Simulation summary

| crystal | system | functional | average Bader charge of Sn [e] | average Bader charge of Hf [e] | average Bader charge of O [e] |
|---|---|---|---|---|---|
| Sn-doped antipolar orthorhombic Pbca HfO<sub>2</sub> with 6.25% of the cation sites occupied by Sn | epitaxially strained to the (111) plane of the polar phase at -2% biaxial strain, in its own lowest-energy orientation, single Hf<sub>30</sub>Sn<sub>2</sub>O<sub>64</sub> SQS | r2SCAN+rVV10 | 2.62 | 2.73 | -1.36 |